antipolar orthorhombic (Pbca) ZrO2 with Mg on 6.25% of the cation sites and Nb on 12.5% of the cation sites, stress-free, one quasi-random Zr26Nb4Mg2O64 cell by r²SCAN+rVV10 (remark: not checked against measurements) => ΔE vs. Pca2_1 -7.3 meV per formula unit
oxygen-deficient tetragonal Hf0.75Zr0.25O2 (P42/nmc), 6.25% of O sites vacant with no charge compensation, stress-free, one quasi-random Hf24Zr8O60 cell by r2SCAN meta-GGA (remark: the same calculation in r2SCAN+rVV10 missed its lab check; the tetragonal cell has distorted in this method) => ΔE vs. Pca2_1 49.0 meV per formula unit
C-doped monoclinic HfO2 (P21/c) with C on 1.56% of anion sites and charge-compensating vacancies on 1.56% of O sites, stress-free, Hf32CO62 cell by r²SCAN+rVV10 (remark: not checked against measurements) => ΔE vs. Pca2_1 -56.6 meV per formula unit
Hf0.75Zr0.25O2 in the tetragonal P42/nmc structure with Al replacing 6.25% of the cations, charge-balanced by vacancies on 1.56% of the O sites, stress-free, one quasi-random Hf23Zr7Al2O63 cell by DFT (PBEsol) (remark: the same calculation in r2SCAN+rVV10 missed its lab check; the tetragonal cell is distorted, and is tetragonal only on average) => ΔE vs. Pca2_1 23.8 meV per formula unit
(Sr, W):Hf0.5Zr0.5O2, antipolar orthorhombic Pbca, Sr/(all cations) = 6.25%, W/(all cations) = 6.25%, stress-free, one quasi-random Hf14Zr14Sr2W2O64 cell by DFT (PBEsol) (remark: not checked against measurements) => ΔE vs. Pca2_1 -12.2 meV per formula unit
tetragonal P42/nmc HfO2 with Si and Sn substituting 3.12% and 3.12% of the cations, respectively, stress-free, one quasi-random Hf30SiSnO64 cell by HSE06 on r²SCAN+rVV10 geometries (remark: the same calculation in r2SCAN+rVV10 missed its lab check; the tetragonal cell is distorted, and is tetragonal only on average) => ΔE vs. Pca2_1 11.3 meV per formula unit
(Y, W):HfO2, antipolar orthorhombic Pbca, Y/(all cations) = 6.25%, W/(all cations) = 3.12%, stress-free, one quasi-random Hf29Y2WO64 cell by DFT-LDA (remark: not checked against measurements) => ΔE vs. Pca2_1 -18.9 meV per formula unit
tetragonal (P42/nmc) HfO2 with Al on 6.25% of the cation sites and V on 6.25% of the cation sites, stress-free, one quasi-random Hf28Al2V2O64 cell by HSE06 on r²SCAN+rVV10 geometries (remark: the same calculation in r2SCAN+rVV10 missed its lab check; the tetragonal cell is distorted, and is tetragonal only on average) => ΔE vs. Pca2_1 -24.5 meV per formula unit
monoclinic P21/c HfO2 co-doped with Y (12.5%) and Mo (6.25%) on the cation sublattice, stress-free, one quasi-random Hf26Y4Mo2O64 cell by HSE06 on r²SCAN+rVV10 geometries (remark: not checked against measurements) => ΔE vs. Pca2_1 -47.7 meV per formula unit
(Si, Ti):ZrO2, antipolar orthorhombic Pbca, Si/(all cations) = 3.12%, Ti/(all cations) = 3.12%, stress-free, one quasi-random Zr30SiTiO64 cell by DFT-LDA (remark: not checked against measurements; the polar phase is strongly distorted) => ΔE vs. Pca2_1 -4.5 meV per formula unit
La:Hf0.5Zr0.5O2, tetragonal P42/nmc, 6.25% cation-site substitution with 1.56% compensating and 3.12% additional uncompensated O-site vacancies, stress-free, one quasi-random Hf15Zr15La2O61 cell by DFT (PBEsol) (remark: the same calculation in r2SCAN+rVV10 missed its lab check; the tetragonal cell is distorted, and is tetragonal only on average) => ΔE vs. Pca2_1 10.2 meV per formula unit
Pbca-type antipolar ZrO2 with a cation-site Al fraction of 6.25% and a compensating O-site vacancy fraction of 1.56%, dopants filled successively into adjacent cation planes normal to the polar-phase b axis, stress-free, Zr30Al2O63 cell by r2SCAN meta-GGA (remark: not checked against measurements) => ΔE vs. Pca2_1 9.4 meV per formula unit
La,H-codoped t-HfO2 (P42/nmc) with 6.25% La on the cation sublattice and 3.12% H on the anion sublattice, stress-free, one quasi-random Hf30La2O62H2 cell by DFT-LDA (remark: the same calculation in r2SCAN+rVV10 missed its lab check; the tetragonal cell is distorted, and is tetragonal only on average) => ΔE vs. Pca2_1 49.5 meV per formula unit
(Al, W):HfO2, antipolar orthorhombic Pbca, Al/(all cations) = 12.5%, W/(all cations) = 6.25%, stress-free, one quasi-random Hf26Al4W2O64 cell by r²SCAN+rVV10 (remark: not checked against measurements) => ΔE vs. Pca2_1 20.5 meV per formula unit
(Si, Sn):ZrO2, antipolar orthorhombic Pbca, Si/(all cations) = 3.12%, Sn/(all cations) = 3.12%, stress-free, one quasi-random Zr30SiSnO64 cell by DFT-LDA (remark: not checked against measurements) => ΔE vs. Pca2_1 0.3 meV per formula unit
monoclinic P21/c ZrO2 co-doped with Y (6.25%) and V (6.25%) on the cation sublattice, stress-free, one quasi-random Zr28Y2V2O64 cell by DFT-LDA (remark: not checked against measurements) => ΔE vs. Pca2_1 -29.1 meV per formula unit
m-phase Hf0.5Zr0.5O2 (P21/c), Sr dopant at 3.12% of cation sites, O vacancies at 1.56% (charge-compensating) and 1.56% (uncompensated) of O sites, stress-free, one quasi-random Zr16Hf15SrO62 cell by r²SCAN+rVV10 (remark: not checked against measurements) => ΔE vs. Pca2_1 -22.3 meV per formula unit
tetragonal (P42/nmc) HfO2 supercell with 12.5 Y atoms per 100 cation sites and 3.12 compensating vacancies per 100 O sites, with the dopants filling consecutive cation planes stacked along [001] of the polar phase, stress-free, Hf28Y4O62 cell by r²SCAN+rVV10 (remark: this method missed its lab check; a more distorted form of the stress-free polar phase is lower; the tetragonal cell is distorted, and is tetragonal only on average) => ΔE vs. Pca2_1 -28.4 meV per formula unit
monoclinic (P21/c) ZrO2 with Y on 6.25% of the cation sites and H on 3.12% of the anion sites, stress-free, one quasi-random Zr30Y2O62H2 cell by r²SCAN+rVV10 (remark: not checked against measurements) => ΔE vs. Pca2_1 -27.3 meV per formula unit
tetragonal (P42/nmc) ZrO2 with Mg on 6.25% of the cation sites and Ta on 12.5% of the cation sites, stress-free, one quasi-random Zr26Ta4Mg2O64 cell by r2SCAN meta-GGA (remark: the same calculation in r2SCAN+rVV10 missed its lab check) => ΔE vs. Pca2_1 25.9 meV per formula unit
monoclinic P21/c HfO2 co-doped with Ba (6.25%) and Nb (12.5%) on the cation sublattice, stress-free, one quasi-random Hf26Nb4Ba2O64 cell by DFT-LDA (remark: not checked against measurements) => ΔE vs. Pca2_1 -52.8 meV per formula unit
monoclinic P21/c HfO2 co-doped with Sc (3.12%) and P (3.12%) on the cation sublattice, stress-free, one quasi-random Hf30ScPO64 cell by HSE06 on r²SCAN+rVV10 geometries (remark: not checked against measurements) => ΔE vs. Pca2_1 -73.2 meV per formula unit
Mg-W co-doped Pbcn Hf0.5Zr0.5O2 (3.12 cat.% Mg, 3.12 cat.% W), stress-free, one quasi-random Hf15Zr15MgWO64 cell by r2SCAN meta-GGA (remark: not checked against measurements) => ΔE vs. Pca2_1 25.8 meV per formula unit
Mg-W co-doped Pbcn HfO2 (3.12 cat.% Mg, 3.12 cat.% W), stress-free, one quasi-random Hf30MgWO64 cell by DFT (PBEsol) (remark: not checked against measurements) => ΔE vs. Pca2_1 45.2 meV per formula unit